DFT results

| Compound | Space group | Functional | Result | observed |
|---|---|---|---|---|
| Ga4NAs2Sb | Pmm2, orthorhombic | PBEsol | mass density 5.729 g/cm3; ⟨dNN⟩ 2.232 Å; a-axis lattice constant 3.854 Å; lattice parameter b 7.873 Å; cell length c 5.392 Å; average N-site bond length (4 nearest neighbors) 2.061 Å | - |
| NbAl2 | P6/mmm, hexagonal | PBEsol | mass density 5.071 g/cm3; ⟨dNN⟩ 2.647 Å; a-axis lattice constant 4.453 Å; cell length c 2.801 Å; average Al-site bond length (3 nearest neighbors) 2.571 Å | - |
| BiTaC2 | R3m, rhombohedral | PBE+D3(BJ) | mass density 9.277 g/cm3; ⟨dNN⟩ 2.121 Å; a-axis lattice constant 3.463 Å; average Bi-site bond length (3 nearest neighbors) 2.305 Å | - |
| rock-salt HfN | Fm-3m | PBE | mass density 13.59 g/cm3; a-axis lattice constant 4.549 Å | density 13.84 g/cm³ (cubic, theoretical), a = 4.512 Å (cubic, 298 K, X-ray diffraction) |
| Pb2CuN2 | I4/mmm | PBEsol | mass density 10.18 g/cm3; ⟨dNN⟩ 2.043 Å; a-axis lattice constant 3.721 Å; cell length c 11.92 Å; average Cu-site bond length (2 nearest neighbors) 1.824 Å | - |
| MnFe6Co | I4/mmm, tetragonal | PBE | mass density 8.182 g/cm3; ⟨dNN⟩ 2.455 Å | - |
| tetragonal SrHfO3 | I4/mcm, tetragonal | PBEsol | mass density 7.763 g/cm3; ⟨dNN⟩ 2.170 Å; a-axis lattice constant 5.708 Å; average Hf-site bond length (6 nearest neighbors) 2.065 Å | SrHfO3 (orthorhombic perovskite, Pnma): density 7.6 g/cm³ |
| SrTiO3 | Amm2 | PBEsol | mass density 5.145 g/cm3; ⟨dNN⟩ 2.073 Å; a-axis lattice constant 3.893 Å; lattice parameter b 5.513 Å; cell length c 5.517 Å; average Sr-site bond length (12 nearest neighbors) 2.756 Å | SrTiO3 (Pm-3m): density 5.13 g/cm³ (synthetic) |